Calculated properties

ordered Sr0.5Ca0.5SnO3 (Fm-3m) by DFT-PBE (remark: doubtful) => directional harmonic mean hole mass ⟨1/mh*⟩⁻¹ 1.033 mₑ